Computed values

crystal, system, functional, remark, atomic s spin population ρs in the PAW sphere [electrons], on-site p spin magnetisation within the PAW radius [electrons]
amorphous InGaZnO4 of low density (5.24 g/cm³), "O atom (neighbours Ga at 1.95 Å (which has 5 O), In at 2.17 Å (6 O), In at 2.19 Å (5 O), In at 2.20 Å (4 O); 3.11 Å from the defect) at an O vacancy holding one H (charge 0; as H on metal; the missing O was bonded to 1 In, 1 Ga and 1 Zn; nearest metals Zn at 2.1 Å, Ga at 2.2 Å, In at 2.3 Å, Zn at 2.8 Å and In at 3.0 Å)", LAK on r2SCAN geometries, a learned potential made the glass; this form is never the stable one in HSE06, 0.008, 0.052